Calculated properties

Formula; Space group; System; Theory; Remark; Result
ReMoS3Te; #156; -; optPBE-vdW; -; compression modulus 44 GPa
Sn2TiTe6; #12; -; vdW-DF2; without LO-TO splitting; maximum zone-center phonon frequency (no LO-TO splitting) 185 cm^-1
Cs2MgH4; I4/mmm; +1.6% uniaxial strain along [100], other dimensions held; HSE06 hybrid DFT; -; lowest q = 0 optical phonon frequency ν_opt (minus sign if imaginary) 59.49 cm^-1
LiSbTe2; P4mm; -; r2SCAN meta-GGA; -; average volume per atom 30 Å³/atom
MgCuInTe2S; Cm; -; HSE06 hybrid DFT; doubtful: it includes the strain energy of another functional's geometry; alloy formation enthalpy from the Cm parent compounds MgCuInTe3 and MgCuInS3 42.36 meV/atom
Na2SnH6; #225; -; PET-OMat-S (machine-learned potential); -; "Hill shear modulus 4.65 GPa; Hill Young's modulus EH 12.95 GPa; C11 23.06 GPa; C12 18.31 GPa; C44 7.28 GPa; Poisson's ratio (Hill) 0.392"
ScGaAlN3; #44; -; MACE-MPA-0 (machine-learned potential); without LO-TO splitting; maximum zone-center phonon frequency (no LO-TO splitting) 592 cm^-1
FrCs2K3Br6; #12; -; r2SCAN meta-GGA; -; average volume per atom 43 Å³/atom
TiNi6P4; #187; -; SevenNet-l3i5 (machine-learned potential); -; "C44 46.54 GPa; Poisson's ratio (Hill) 0.392; longitudinal acoustic velocity (polycrystalline average) 6.299 km s⁻¹; polycrystalline shear wave velocity 2.655 km s⁻¹; Debye temperature from elastic constants 393.9 K"
MnP-type PtGe; #62; (001) plane strained biaxially by -3%; PET-OMat-S (machine-learned potential); without LO-TO splitting; maximum zone-center phonon frequency (no LO-TO splitting) 245 cm^-1
SrCaO2; #123; -; DFT-LDA; without LO-TO splitting; maximum zone-center phonon frequency (no LO-TO splitting) 393 cm^-1
Mo4WRu3; #123; -; DFT (PBEsol); without LO-TO splitting; maximum zone-center phonon frequency (no LO-TO splitting) 209 cm^-1